Simulation summary

Q: What does r2SCAN+rVV10 give for a surface Si atom (bonded to 2 O and C, and to C of the adsorbate; 2.2 Å below the adsorbate-free surface's top heavy atom) beside reacted AlEt3 (split into C4H10Al (on O) and C2H5 (on Si)) on CH3-terminated amorphous SiO2 (4.1 Si-CH3 nm⁻²) (θ = 0.69 nm⁻²) (remark: one small patch, and a learned potential made the glass; other products may be lower)?
A: The d_min(Si–O) is 1.64 Å, the maximum Si–O bond length is 1.65 Å, the length of the Si–C bond is 1.83 Å and the r(Si_surf–C_ads) is 1.88 Å.